Calculations on an O atom (bonded to 3 In and 1 Ga; to 2 In and 1 Ga without the defect; 3.44 Å from the defect) at interstitial H (charge -1; as a hydroxyl; nearest metals Zn at 2.4 Å, Zn at 2.6 Å, In at 2.8 Å, In at 2.8 Å and In at 2.9 Å) in amorphous InGaZnO4 with LAK on r2SCAN geometries (remark: such values missed their lab check; a learned potential made the glass; it may ionize in a larger cell; metals trap two of the electrons, and in HSE06 such forms are almost never as stable as charge +1) yield a nuclear quadrupole coupling constant C_Q of ¹⁷O of 2.21 MHz.